Calculated properties

| Compound | Space group | Method | Vacuum work function [eV] |
|---|---|---|---|
| intermetallic GdFeNi4(221) | Cmmm | r²SCAN | 3.88 |